r²SCAN gives amorphous Sn₀.₅In₀.₃₆Al₀.₁₄Ox (remark: a learned potential made the glass) a static dielectric constant of 15.3. r²SCAN gives amorphous As40Sb18Se29S13 (remark: a learned potential made the glass) a static dielectric constant of 21.5. r²SCAN gives amorphous Hf52Ta30Si18 oxide (remark: a learned potential made the glass) a static dielectric constant of 14.9. r²SCAN gives amorphous Ge45Se28S19Te8 (remark: a learned potential made the glass) a static dielectric constant of 16.2. r²SCAN gives amorphous Hf57Zr43 oxide (remark: a learned potential made the glass) a static dielectric constant of 22.4. r²SCAN gives amorphous Si50Al32Zr18 oxide (remark: a learned potential made the glass) a static dielectric constant of 7.19. r²SCAN gives amorphous Hf₀.₅₈Al₀.₂₉Zr₀.₁₃Ox (remark: a learned potential made the glass) a static dielectric constant of 16.8. r²SCAN gives amorphous Zr₀.₅₇Ti₀.₃₇Ta₀.₀₆Ox (remark: a learned potential made the glass) a static dielectric constant of 24.7. r²SCAN gives amorphous Zn38Ti5Te57 oxide (remark: a learned potential made the glass) a static dielectric constant of 16.7. r²SCAN gives amorphous Si₀.₅Al₀.₂₉Hf₀.₂₁Ox (remark: a learned potential made the glass) a static dielectric constant of 6.88. r²SCAN gives amorphous Si89Mg6B5 oxynitride with 39% N (remark: a learned potential made the glass) a static dielectric constant of 6.56. r²SCAN predicts that amorphous As28In12Se60 (remark: a learned potential made the glass) has a static dielectric constant of 17.5.